Calculated properties

gas-phase reaction H2O2 → 2 OH
functional: a collision-limit estimate on CCSD(T)//PBE0-D3(BJ) with Lindemann falloff
remark: not checked against measurements
log10 of an upper bound on the rate constant in s⁻¹ (300 °C, in 100 Pa of N2): -7.8

gas-phase reaction SiF2(CH3)2 → SiF2(CH2)(CH3) + H
functional: a collision-limit estimate on PBE0-D3(BJ) with Lindemann falloff
remark: not checked against measurements
log10 of an upper bound on the rate constant in s⁻¹ (300 °C, in 100 Pa of N2): -20.5

gas-phase reaction SiBr4 → SiBr3 + Br
functional: a collision-limit estimate on ωB97M(2)//PBE0-D3(BJ) with Lindemann falloff
remark: not checked against measurements
log10 of an upper bound on the rate constant in s⁻¹ (300 °C, in 100 Pa of N2): -17.3

gas-phase reaction CH3N(CH3)CHCHN(CH3)CH3 → CH3N(CH3)CHCHNCH3 + CH3
functional: a collision-limit estimate on ωB97M-V//PBE0-D3(BJ) with Lindemann falloff
remark: not checked against measurements
log10 of an upper bound on the rate constant in s⁻¹ (300 °C, in 100 Pa of N2): -2.2

gas-phase reaction Al(CH3CH(CH2)CH3)2Br → Al(CH3CH(CH2)CH3)(CH3CHCH2)Br + CH3
functional: a collision-limit estimate on CCSD(T)//PBE0-D3(BJ) with Lindemann falloff
remark: not checked against measurements
log10 of an upper bound on the rate constant in s⁻¹ (300 °C, in 100 Pa of N2): -10.4

the gas-phase reaction NHCHCHNH → NHCHCHN + H
functional: a collision-limit estimate on CCSD(T)//PBE0-D3(BJ) with Lindemann falloff
remark: not checked against measurements
log10 of an upper bound on the rate constant in s⁻¹ (300 °C, in 100 Pa of N2): -17.6

gas-phase reaction ZrI3 → ZrI2 + I
functional: a collision-limit estimate on ωB97M(2)//PBE0-D3(BJ) with Lindemann falloff
remark: not checked against measurements; a ground state's spin is unsure
log10 of an upper bound on the rate constant in s⁻¹ (300 °C, in 100 Pa of N2): -19.1

gas-phase reaction Ru(CH2CHCH2)2(cod) → RuH(CH2CHCH2)(cod) + CH2CCH2, cod: 1,5-cyclooctadiene
functional: transition-state theory on ωB97M-V with Lindemann falloff
remark: this method missed its lab check on main-group rates; the saddle lies below the separated products; a bond opens before this saddle, over an unknown barrier
log10 of an upper bound on the rate constant in s⁻¹ (300 °C, in 100 Pa of N2): 0.1